formula; symmetry; functional; ΔH_f [eV per atom]
MgCrF6; R-3; r²SCAN+U; -3.1
quaternary Heusler VFeCoAl; F-43m; r²SCAN; -0.3
rhombohedral NiGeO₃; R3̄, no. 148; r²SCAN; -1.6
Ca2PdSi; Amm2; r²SCAN; -0.7